Simulation summary

| Compound | Symmetry | Case | Method | Result |
|---|---|---|---|---|
| CdZnGe2P4 | I-4 | temperature: 300, carriers: holes, doping: 19 | AMSET in r²SCAN with spin-orbit coupling | mobility of holes at 300 K by AMSET 272 cm²/(V s); Seebeck coefficient with 10¹⁹ holes per cm³ at 300 K by AMSET 315 μV/K |
| Cu2ZnSiSe2S2 | C2 | - | AMSET without the carriers' screening of phonons (r²SCAN's bands fitted to HSE06's, with spin-orbit coupling) | mobility of holes at 300 K by AMSET 51 cm²/(V s); peak power factor with holes at 300 K by AMSET 9.2 μW/(cm K²); Seebeck coefficient with 10¹⁹ holes per cm³ at 300 K by AMSET 322 μV/K; peak figure of merit with holes at 300 K for an assumed lattice 0.22; mobility of holes at 300 K by AMSET along the second-best axis 52 cm²/(V s); rate at which polar phonons scatter holes in the pure crystal at 300 K 41.4 per ps |
| CdZn2Te3 | Cc | - | AMSET without the carriers' screening of phonons (r²SCAN's bands fitted to HSE06's, with spin-orbit coupling) | mobility of holes at 300 K by AMSET 71 cm²/(V s); peak power factor with holes at 300 K by AMSET 7.6 μW/(cm K²); Seebeck coefficient with 10¹⁹ holes per cm³ at 300 K by AMSET 268 μV/K; peak figure of merit with holes at 300 K for an assumed lattice 0.19; mobility of holes at 300 K by AMSET along the second-best axis 70 cm²/(V s); rate at which polar phonons scatter holes in the pure crystal at 300 K 46.7 per ps |
| TiNb3O6 | R-3 | - | AMSET (r²SCAN's bands fitted to HSE06's, with spin-orbit coupling) | mobility of holes at 300 K by AMSET 14.91 cm²/(V s); peak power factor with holes at 300 K by AMSET 19.2 μW/(cm K²); Seebeck coefficient with 10¹⁹ holes per cm³ at 300 K by AMSET 411 μV/K; peak figure of merit with holes at 300 K for an assumed lattice 0.38; mobility of holes at 300 K by AMSET along the second-best axis 21 cm²/(V s); rate at which polar phonons scatter holes in the pure crystal at 300 K 37.1 per ps |
| magnesium orthogermanate | Fd-3m | - | AMSET without the carriers' screening of phonons (r²SCAN's bands fitted to HSE06's, with spin-orbit coupling) | mobility of holes at 300 K by AMSET 13 cm²/(V s); peak power factor with holes at 300 K by AMSET 10.2 μW/(cm K²); Seebeck coefficient with 10¹⁹ holes per cm³ at 300 K by AMSET 492 μV/K; peak figure of merit with holes at 300 K for an assumed lattice 0.28; mobility of holes at 300 K by AMSET along the second-best axis 13 cm²/(V s); rate at which polar phonons scatter holes in the pure crystal at 300 K 46.6 per ps |
| CdIn2SnP4 | I-42m | temperature: 300, bands: hse06, carriers: holes, doping: 19 | AMSET without the carriers' screening of phonons (r²SCAN's bands fitted to HSE06's, with spin-orbit coupling) | mobility of holes at 300 K by AMSET 193 cm²/(V s); mobility of holes at 300 K by AMSET along the second-best axis 175 cm²/(V s); share of polar phonons in the pure crystal's scattering of holes at 300 K 90 %; rate at which polar phonons scatter holes in the pure crystal at 300 K 17.0 per ps; mobility with 10¹⁹ holes per cm³ at 300 K by AMSET 81 cm²/(V s); conductivity with 10¹⁹ holes per cm³ at 300 K by AMSET 129 S/cm |
| orthorhombic magnesium germanium nitride | Pna2_1 | - | AMSET without the carriers' screening of phonons (r²SCAN's bands fitted to HSE06's, with spin-orbit coupling) | mobility of holes at 300 K by AMSET 63 cm²/(V s); peak power factor with holes at 300 K by AMSET 4.9 μW/(cm K²); Seebeck coefficient with 10¹⁹ holes per cm³ at 300 K by AMSET 313 μV/K; peak figure of merit with holes at 300 K for an assumed lattice 0.14; mobility of holes at 300 K by AMSET along the second-best axis 26 cm²/(V s); rate at which polar phonons scatter holes in the pure crystal at 300 K 15.2 per ps |
| ordered Mg0.5Cd0.5Se | P-4m2 | - | AMSET without the carriers' screening of phonons (r²SCAN's bands fitted to HSE06's, with spin-orbit coupling) | mobility of holes at 300 K by AMSET 15 cm²/(V s); peak power factor with holes at 300 K by AMSET 5.0 μW/(cm K²); Seebeck coefficient with 10¹⁹ holes per cm³ at 300 K by AMSET 326 μV/K; peak figure of merit with holes at 300 K for an assumed lattice 0.13; mobility of holes at 300 K by AMSET along the second-best axis 17 cm²/(V s); rate at which polar phonons scatter holes in the pure crystal at 300 K 106.6 per ps |